When Pb on Ce's site in ceria (CeO2) (space group Fm-3m) is calculated with HSE06 (remark: spin-orbit coupling matters here, and is left out; r2SCAN misplaces the host's 4f levels; not converged with the cell's size; the host's gap may be too narrow), the transition level above valence band (+4/+3) is 0.53 eV and the transition level below conduction band (+4/+3) is 3.10 eV.
We ran DD-r²SCAN on the S_N-V_N associate in Al1 N1 (minimum-energy configuration at every charge state) (remark: not checked against measurements) and found that its transition level above valence band (0/-1) is 5.43 eV, its pressure coefficient of the transition level's height above the valence band (0/-1) is 7 meV/GPa and its pressure coefficient of the transition level's depth below the conduction band (0/-1) is 37 meV/GPa.
When W_i in monoclinic HfO2 (total magnetic moment 1 μB for q = -3 and 0 μB for q = -4) is calculated with HISS (remark: one charge is never the lowest (negative U); this method missed its lab check), the transition level above valence band (-3/-4) is 6.13 eV and the transition level below conduction band (-3/-4) is 0.45 eV.
When the Ge_Si-H_i associate in β-Si3N4 (space group P6_3/m) (total magnetic moment 1 μB for q = -2 and 0 μB for q = -3, metastable configuration at q = -3) is calculated with HISS (remark: it has rearranged away from the named sites; one charge is never the lowest (negative U); the pair isn't bound at some charges; this method missed its lab check), the transition level above valence band (-2/-3) is 6.44 eV and the transition level below conduction band (-2/-3) is 0.19 eV.
We ran DD-r²SCAN on the Li_Zn-Sn_In associate in Ga1 In1 O4 Zn1 (space group P2/m) (with an ordered cation distribution, In sublattice site surrounded by 6 O at 2.19 Å on average, net spin moment 1 μB when the charge is +1 and 0 μB when it is 0, in a metastable geometry when it is +1) (remark: the pair isn't bound at some charges) and found that its transition level above valence band (+1/0) is 0.86 eV and its transition level below conduction band (+1/0) is 3.22 eV.
We ran HSE06 on P_i in zinc-blende ZnS (space group F-43m) (remark: a lower state may be missing; the host's gap may be too narrow; this method missed its lab check) and found that its transition level above valence band (+3/+1) is 0.56 eV, its transition level below conduction band (+3/+1) is 2.81 eV, its transition level above valence band (+1/0) is 1.55 eV, its transition level below conduction band (+1/0) is 1.83 eV, its transition level above valence band (0/-1) is 2.08 eV and its transition level below conduction band (0/-1) is 1.30 eV.
We ran r²SCAN with HSE06 band edges on N_i in Aurivillius-phase SrBi2Ta2O9 (space group Cmc2_1) (remark: a lower state may be missing; the host's gap is unsure) and found that its transition level above valence band (+3/0) is 2.04 eV, its transition level below conduction band (+3/0) is 1.73 eV, its transition level above valence band (0/-1) is 2.23 eV, its transition level below conduction band (0/-1) is 1.54 eV, its transition level above valence band (-1/-3) is 3.23 eV and its transition level below conduction band (-1/-3) is 0.54 eV.
We ran HISS on H_i in Se1 Zn1 (total magnetic moment 1 μB for q = 0 and 0 μB for q = -1) (remark: one charge is never the lowest (negative U); this method missed its lab check) and found that its transition level above valence band (0/-1) is 1.45 eV and its transition level below conduction band (0/-1) is 1.40 eV.
When an extra Ga atom in amorphous HfO2 (mean over cells' lowest sites) is calculated with DD-PBE0 on r²SCAN geometries (remark: not checked against measurements; a learned potential made the glass), the transition level above valence band (+3/+1) is 3.89 eV.
When Si-site In in free-standing WSi2N4 single layer is calculated with r²SCAN+rVV10+SOC (remark: an unsure charge correction; such values missed their lab check), the transition level above valence band (-1/-2) is 2.36 eV, the transition level below conduction band (-1/-2) is -0.13 eV and the transition level relative to the vacuum level (-1/-2) is -2.86 eV.
When Rh_Hf in Hf1 O4 Zr1 (space group P2_1) (atomically ordered alloy) is calculated with HSE06 (remark: less sure for a partly filled d or f shell; the host's gap may be too narrow), the transition level above valence band (-1/-2) is 3.60 eV, the transition level below conduction band (-1/-2) is 2.14 eV, the transition level above valence band (-2/-3) is 4.17 eV and the transition level below conduction band (-2/-3) is 1.57 eV.
We ran HSE06 on the Te_Si-Te_Si associate in Si (total magnetic moment 1 μB for q = +1 and 0 μB for q = 0) (remark: depends on the cell's size) and found that its transition level above valence band (+1/0) is 1.06 eV and its transition level below conduction band (+1/0) is 0.08 eV.
When Co_i in Al4 As1 Sb3 (space group P-43m) (atomically ordered alloy) is calculated with r²SCAN+rVV10 with HSE06 band edges (remark: a lower state may be missing; spin-orbit coupling matters here, and is left out; less sure for a partly filled d or f shell), the transition level above valence band (+1/0) is 1.38 eV and the transition level below conduction band (+1/0) is 0.04 eV.
When Ce on Mo's site in 3R-MoS2 (space group R3m) is calculated with HSE06 (remark: less sure for a partly filled d or f shell; not checked against measurements), the transition level above valence band (-1/-2) is 0.31 eV and the transition level below conduction band (-1/-2) is 0.98 eV.
When P_Mg in Mg1 Se4 Zn3 (space group P-43m) (atomically ordered alloy) is calculated with r²SCAN with HSE06 band edges (remark: the host's gap may be too narrow), the transition level above valence band (+1/0) is 1.74 eV, the transition level below conduction band (+1/0) is 0.90 eV, the transition level above valence band (0/-1) is 2.13 eV and the transition level below conduction band (0/-1) is 0.50 eV.
We ran DD-RSH-CAM on Li on Ti's site in cubic SrTiO3 (space group Pm-3m) and found that its transition level above valence band (+1/0) is 1.33 eV and its transition level below conduction band (+1/0) is 2.94 eV.